First-principles data

At the RPBE//r²SCAN+rVV10 level, 1,2-ethanedithiol adsorbed on clean TiN(100) (in-plane cell area 1.16 nm²) (remark: not checked against measurements; its electronic state is in doubt) shows a ΔE_ads for the molecularly adsorbed state (negative = stable) of 0.04 eV.
According to DD-r²SCAN, a lanthanum substitutional on hafnium paired with an interstitial hydrogen atom in m-HfO2 (net spin moment: 2 μB for charge +2, 1 μB for charge +1) (remark: the same atoms are lower as another defect; the host itself traps this carrier about as well) has a (2+/+) thermodynamic transition level above the valence band edge of 0.76 eV and a (2+/+) thermodynamic transition level below the conduction band edge of 5.82 eV.
At the ωB97M-V//ωB97X-D3(BJ) level, the gas-phase dissociation ZnCl(OiPr)⁻ → Zn(OiPr)⁻ + Cl (remark: not checked against measurements) shows a ΔE of dissociation at 0 K of 3.55 eV.
According to binary-encounter-Bethe (BEB) theory on Hartree-Fock orbitals with an ωB97M-V threshold, gaseous SiCl(NH3) (name: amminechlorosilicon) (remark: not checked against measurements) has a ⟨σ_ion v⟩ for Maxwellian electrons at kT_e = 2 eV of 1.6e-15 m³/s, a ⟨σ_ion v⟩ for Maxwellian electrons at kT_e = 3 eV of 7.1e-15 m³/s, a ⟨σ_ion v⟩ for Maxwellian electrons at kT_e = 5 eV of 2.8e-14 m³/s and a ⟨σ_ion v⟩ for Maxwellian electrons at kT_e = 10 eV of 1e-13 m³/s.
According to LAK on r²SCAN geometries, an In atom (bonded to 5 O and 1 H; to 6 O without the defect; 1.89 Å from the defect) at an O vacancy holding one H (charge -1; as H on metal; the missing O was bonded to 1 In, 1 Ga and 2 Zn; nearest metals Zn at 1.4 Å, Ga at 1.6 Å, Zn at 2.3 Å, In at 2.4 Å and Ga at 3.4 Å) in In-Ga-Zn oxide (amorphous, 1:3:2 metal atomic ratio) (remark: such values missed their lab check, which had only other elements; a learned potential made the glass; it may ionize in a larger cell; metals trap two of the electrons, and in HSE06 such forms are almost never as stable as charge +1) has a ¹¹⁵In C_Q of -158 MHz.
At the optB88-vdW//rev-vdW-DF2 level, the surface reaction Ru(CH2CHCH2)(ads) + H(ads) → Ru(ads) + CH3CHCH2(ads) on Ru(0001) (remark: this method puts whole depositions too far uphill) shows a reaction energy for separately adsorbed reactants and products of 0.36 eV.
According to r²SCAN, a Ga atom (with a share of the trapped electrons; neighbours O at 1.85, 1.86 and 1.93 Å; nearest metal Zn at 2.50 Å; 2.21 Å from the defect) at interstitial H (charge -1; as a hydroxyl; nearest metals Ga at 2.2 Å, Zn at 2.3 Å, Ga at 2.7 Å, Ga at 2.7 Å and In at 3.0 Å) in amorphous InGaZnO4 (a-InGaZnO4) (remark: not checked against measurements; a learned potential made the glass; metals trap two of the electrons, and in HSE06 such forms are almost never as stable as charge +1; without the cell's charged background, about 0.2 eV higher per unit of positive charge; with the core hole its sign may differ) has a Ga 1s binding energy shift in the initial-state approximation, relative to the Ga mean in the pristine film of 0.11 eV and a defect-induced initial-state shift in the Ga 1s binding energy of the same atom of 0.01 eV.
At the scalar-relativistic r²SCAN level, an isolated pair of neutral Zn and In atoms (lowest electronic state found, relative to the separate atoms) (remark: not checked against measurements) shows an interaction energy at a separation of 1.3 Å of 42.53 eV, an interaction energy at a separation of 1.4 Å of 27.64 eV, an interaction energy at a separation of 1.5 Å of 18.21 eV, an interaction energy at a separation of 1.6 Å of 11.92 eV, an interaction energy at a separation of 1.8 Å of 4.968 eV and an interaction energy at a separation of 2 Å of 1.847 eV.